According to DFT-HSE06, tetragonal In3 P2 Sb1 (space group I-4m2, No. 119) (under 2 GPa pressure) has a theoretical bandgap energy of 0.79 eV.